DFT results

When Os in solid solution in tungsten monocarbide [P6̄m2] (chemical potentials bounded by the elemental phases or spontaneous vacancy formation, competing compounds not considered) is calculated with RPBE on r2SCAN geometries (remark: the same calculation in r2SCAN missed its lab check), the equilibrium activation energy of diffusion by W vacancies, from its most stable site (W-rich) is 9.85 eV and the equilibrium activation energy of diffusion by W vacancies, from its most stable site (C-rich) is 9.45 eV.